HSE06 gives GaS2BrO8 (C2/m) a theoretical least direct gap of 3.99 eV and a theoretical band gap with spin-orbit coupling of 3.97 eV.